First-principles data

crystal  symmetry  system  method  result
Zr2Fe2Al  Immm  -  HSE06  θ_D from elastic constants 381.1 K
SnSiO3  R-3  -  PBEsol  CBM effective mass 0.85 m₀
Cu5NiCo2  I4/mmm  -  LDA  mean density of states in a window of roughly ±0.4 eV centred on E_F 1.278 states/eV per atom; spin polarization near the Fermi level -68.82 %; largest local magnetic moment (spin contribution) 1.341 μ_B
B2PSb  R3m  +1.5% biaxial strain parallel to (11-20)  PET-OMat-S (machine-learned potential)  mean atomic volume 15.4 Å^3/atom